Formula	Symmetry	Case	Method	Result	expt.
Ti2Nb2SeS	Imma, no. 74	[010]–[001] shear strain: +3.38%	r2SCAN+D3(BJ)-ATM	density of states within about 0.4 eV of the Fermi level 0.590 states/eV per atom; energy relative to the unstrained cell 1.969 meV/atom; shear stress 1.061 GPa	-
Zr3Sc3Ru2Pt4	I4/mmm	-	DFT-LDA	density of states within about 0.4 eV of the Fermi level 0.628 states/eV per atom	-
HfZr2C2	C2/m, no. 12	-	HSE06 hybrid DFT	density of states within about 0.4 eV of the Fermi level 0.342 states/eV per atom	-
Ta2Ti4C3N3	P3m1, no. 156	-	HSE06 hybrid DFT	density of states within about 0.4 eV of the Fermi level 0.240 states/eV per atom	-
Hf4ZrTiN4	P2/m, no. 10	-	HSE12+SOC	density of states within about 0.4 eV of the Fermi level 0.243 states/eV per atom; energy of mixing from Hf2ZrN2 and Hf2TiN2 in the R-3m structure 12.90 meV/atom	-
Rb2NbF4	Fmmm, no. 69	-	r2SCAN+D3(BJ)	density of states within about 0.4 eV of the Fermi level 0.747 states/eV per atom	-
Zr5VC6	P-3m1, no. 164	-	HSE06 hybrid DFT	density of states within about 0.4 eV of the Fermi level 0.192 states/eV per atom	-
delta-AuSn	P63/mmc	-	LDA (VWN)	density of states within about 0.4 eV of the Fermi level 0.342 states/eV per atom	-
GeSi11C2	R3m, no. 160	uniaxially strained by -1.6% along [0001]	r2SCAN+rVV10	density of states within about 0.4 eV of the Fermi level 0.076 states/eV per atom; energy relative to the unstrained cell 3.369 meV/atom; uniaxial stress, positive in tension -3.933 GPa	-
CoPtNi2	F222, no. 22	-	DFT (PBEsol)	density of states within about 0.4 eV of the Fermi level 1.304 states/eV per atom; spin polarisation near the Fermi level -50.66 %; largest spin moment on one atom 1.800 μB	-
Ir2Pd3	C2/m	-	LAK	density of states within about 0.4 eV of the Fermi level 1.186 states/eV per atom	-
La4Cu3Ge	Pmm2	-	HSE06 hybrid DFT	density of states within about 0.4 eV of the Fermi level 0.832 states/eV per atom; highest zone-centre vibration of the computed cell 149.3 cm⁻¹	-
VFe	C2/c, no. 15	-	DFT-LDA	density of states within about 0.4 eV of the Fermi level 1.251 states/eV per atom; spin polarisation near the Fermi level 26.91 %; largest spin moment on one atom 1.290 μB	VFe (CsCl type, ordered, Pm-3m): ordered moment 1.14 μB (for Fe, approximate, derived from sublattice moments of 80% ordered sample)
AgMg5	P-62m	-	rVV10	density of states within about 0.4 eV of the Fermi level 0.322 states/eV per atom	-
Zr2VCrGe2	Immm	-	DFT (PBEsol)	density of states within about 0.4 eV of the Fermi level 0.547 states/eV per atom; spin polarisation near the Fermi level 5.77 %; highest zone-centre vibration of the computed cell 317.7 cm⁻¹; largest spin moment on one atom 0.400 μB	-
Hg4O2TeS	Cm	-	HSE06 hybrid DFT	density of states within about 0.4 eV of the Fermi level 0.080 states/eV per atom	-
In3Al3As2N3Sb	Cm, no. 8	-	optB88-vdW	density of states within about 0.4 eV of the Fermi level 0.112 states/eV per atom	-
Hf3TaNb2Au2	I4mm, no. 107	-	r2SCAN meta-GGA	density of states within about 0.4 eV of the Fermi level 0.893 states/eV per atom; highest zone-centre vibration of the computed cell 201.4 cm⁻¹; energy of mixing from Ta2NbAu and Hf2NbAu in the P4/mmm structure -2.113 meV/atom	-
Cr3MoRu2	R-3m, no. 166	-	DFT (PBEsol)	density of states within about 0.4 eV of the Fermi level 0.801 states/eV per atom; shear modulus (Hill average) 125.1 GPa; Young's modulus (Hill average) 327.3 GPa; highest zone-centre vibration of the computed cell 429.5 cm⁻¹; energy of mixing from Cr2Ru and Mo2Ru in the Fd-3m structure 25.49 meV/atom; Poisson's ratio (Hill average) 0.308	-
Y2AgAu	Fm-3m, no. 225	-	DFT (PBEsol)	density of states within about 0.4 eV of the Fermi level 0.740 states/eV per atom; shear modulus (Hill average) 32.62 GPa; Young's modulus (Hill average) 86.91 GPa; highest zone-centre vibration of the computed cell 157.2 cm⁻¹; energy of mixing from YAg and YAu in the Pm-3m structure -6.715 meV/atom; Poisson's ratio (Hill average) 0.332	-
Sr4Sc4In3Ga	I4mm	-	r2SCAN meta-GGA	density of states within about 0.4 eV of the Fermi level 0.597 states/eV per atom; highest zone-centre vibration of the computed cell 232.0 cm⁻¹; energy of mixing from SrScIn and SrScGa in the P4/nmm structure 4.391 meV/atom	-
Zr3PdZn2	P4/mmm, no. 123	-	HSE06 hybrid DFT	density of states within about 0.4 eV of the Fermi level 0.629 states/eV per atom	-
ScTiRh4Ge4	Cmmm	-	DFT (PBEsol)	density of states within about 0.4 eV of the Fermi level 0.574 states/eV per atom; shear modulus (Hill average) 50.52 GPa; Young's modulus (Hill average) 137.4 GPa; highest zone-centre vibration of the computed cell 340.6 cm⁻¹; energy of mixing from ScRh2Ge2 and TiRh2Ge2 in the I4/mmm structure 1.374 meV/atom; Poisson's ratio (Hill average) 0.360	-
In2AlGaN3As	Cm	-	DFT-LDA	density of states within about 0.4 eV of the Fermi level 0.137 states/eV per atom	-